Simulation summary

We ran PBE on Bi substituting for Ge in GeSi2N4 [Cc] (1 in 4) and found that its net spin moment of the cell is 0.962 μB and its largest spin moment on one atom is 0.131 μB. When a neutral Mo-on-S antisite (site 1 of 6) in Mo2S3Te [P3m1] (36-atom cell) is calculated with LDA (remark: doubtful: the moment doesn't fit the electron count, so bands are partly filled on this k-mesh), the net spin moment of the cell is 2.125 μB and the largest spin moment on one atom is 1.482 μB. We ran LDA on the point defect Ta_Zr (site 2 of 2) in ordered Hf0.25Zr0.75O2 [P-4m2] (x_Ta = 8.33%) (remark: doubtful: the moment doesn't fit the electron count, so bands are partly filled on this k-mesh) and found that its net spin moment of the cell is 0.778 μB and its largest spin moment on one atom is 0.459 μB. We ran rev-vdW-DF2 on the point defect As_Se in silicon(IV) selenide [C2/c] (1-in-24 replacement) and found that its net spin moment of the cell is 1 μB and its largest spin moment on one atom is 0.315 μB. We ran r²SCAN on the point defect Cu_i (q = 0) in strontium cerium oxide [P3m1] (-1.5% biaxial epitaxial strain on (0001) (ordered-phase indexing), 45-atom simulation cell) and found that its net spin moment of the cell is 1 μB and its largest spin moment on one atom is 0.192 μB. We ran PBEsol on the point defect Cl_O (site 3 of 8) in Hf2TiVO8 [Pm] (1-in-16 replacement) and found that its net spin moment of the cell is 3 μB and its largest spin moment on one atom is 1.160 μB. When the point defect N_S (site 3 of 4) in Zn3Al2S6 [R3] (1-in-18 replacement) is calculated with PBEsol, the net spin moment of the cell is 1 μB and the largest spin moment on one atom is 0.531 μB. We ran PBEsol on Ba substituting for La (site 1 of 3) in Cs3La3Si2I4 [Cc] (1 in 6) (remark: doubtful) and found that its net spin moment of the cell is 0.000 μB and its largest spin moment on one atom is 0.000 μB.